Computed values

* amorphous SiO2 with 4.1 OH/nm², reaction O-H* + Si2Cl6 → O-Si(SiCl3)Cl2* + HCl, 1.45 nm² cell, gas at 10 Pa: transition-state theory on r²SCAN+rVV10 (remark: not checked against measurements; one patch of a glass that a learned potential made; the slab has a lower form) Arrhenius desorption energy E_des of the gaseous product, T = 250 °C 0.31 eV, log₁₀ of the Arrhenius prefactor for desorption of the gaseous reaction product, in s⁻¹, at 250 °C 15.2, decadic logarithm of the rate constant for release of the gaseous product from the surface in s⁻¹ at 250 °C 12.2
* a-Si3N4 with 4.3 NH2/nm² and 4.3 NH/nm², reaction N-H* + RuCpEt(CO)2 → N-RuEt(CO)2* + CpH (RuCpEt(CO)2 = dicarbonyl(cyclopentadienyl)(ethyl)ruthenium), 1.16 nm² cell, gas at 10 Pa: transition-state theory on ωB97M-V//r²SCAN+rVV10 (remark: not checked against measurements; its edge-sharing tetrahedra may be unusually reactive; one patch of a glass that a learned potential made; the slab has a lower form) Arrhenius desorption energy E_des of the gaseous product, T = 250 °C 0.65 eV, decadic logarithm of the rate constant for release of the gaseous product from the surface in s⁻¹ at 250 °C 10.7
* amorphous TiO2 with 4.1 OH/nm², reaction O-H* + MoOF4 → O-MoOF3* + HF, 1.46 nm² cell, gas at 10 Pa: transition-state theory on rev-vdW-DF2//r²SCAN+rVV10 (remark: not checked against measurements; one patch of a glass that a learned potential made) Arrhenius desorption energy E_des of the gaseous product, T = 250 °C 0.36 eV, decadic logarithm of the rate constant for release of the gaseous product from the surface in s⁻¹ at 250 °C 12.5
* aminated (001) facet of monoclinic HfO2 with bridge sites occupied by NH2 at 3.8 groups/nm² and OH at 3.8 groups/nm², reaction N-H* + SiMe3(NMe2) → N-SiMe3* + HNMe2 (SiMe3(NMe2) = (dimethylamino)trimethylsilane), 1.06 nm² cell, gas at 10 Pa: transition-state theory on HSE06-D3(BJ)//r²SCAN+rVV10 (remark: not checked against measurements; the slab has a lower form) Arrhenius desorption energy E_des of the gaseous product, T = 250 °C 0.35 eV, decadic logarithm of the rate constant for release of the gaseous product from the surface in s⁻¹ at 250 °C 12.3
* amorphous Al2O3 with 7.2 OH/nm², reaction O-H* + Hf(OiPr)4 → O-Hf(OiPr)3* + iPrOH (Hf(OiPr)4 = tetraisopropoxohafnium), 2.22 nm² cell, gas at 10 Pa: transition-state theory on HSE06-D3(BJ)//r²SCAN+rVV10 (remark: not checked against measurements; an upper limit; one patch of a glass that a learned potential made; the slab has a lower form) Arrhenius desorption energy E_des of the gaseous product, T = 250 °C 0.59 eV, decadic logarithm of the rate constant for release of the gaseous product from the surface in s⁻¹ at 250 °C 12.3
* Cu(111) (clean surface), reaction [C4H9S]* + MoO2Cl2 → Cl* + [C4H9S]MoO2Cl at a full inhibitor layer of butanethiol (bound by BuSH → C4H9S* + ½ H2; 6.1 per nm²), less one molecule per cell,, 1.48 nm² cell, gas at 10 Pa: transition-state theory on optB88-vdW//r²SCAN+rVV10 (remark: not checked against measurements; with estimated vibrations) Arrhenius desorption energy E_des of the gaseous product, T = 400 °C 1.25 eV, decadic logarithm of the rate constant for release of the gaseous product from the surface in s⁻¹ at 400 °C 8.9